Calculated properties

r2SCAN predicts that MgInSi (P21/m) has a cell volume per atom of 22.0 Å³ per atom.

r2SCAN+rVV10 gives monoclinic BiNb₂O₇ (#3) a cell volume per atom of 13.5 Å³ per atom.

r2SCAN predicts that tetragonal TaOs₂ (#141) has a cell volume per atom of 15.3 Å³ per atom.

r2SCANh predicts that cubic CsTlGe₂Te₃ (#198) has a cell volume per atom of 37.7 Å³ per atom.

r2SCAN+rVV10 predicts that Zn2ZrS4 (P3m1) has a cell volume per atom of 20.8 Å³ per atom.

r2SCAN+U gives triclinic Ni₂IrO₅ (#2) a cell volume per atom of 11.4 Å³ per atom.

r2SCAN+rVV10 gives Hf(CO3)2 (P63/mmc) a cell volume per atom of 13.6 Å³ per atom.

r2SCAN+rVV10 predicts that tetragonal NbMn₂ (#139) (no spin) has a cell volume per atom of 13.0 Å³ per atom.